Simulation summary

Pd8Zn intermetallic (I4/mmm, tetragonal) | r2SCAN | shear modulus: 51 GPa | Young's modulus: 139 GPa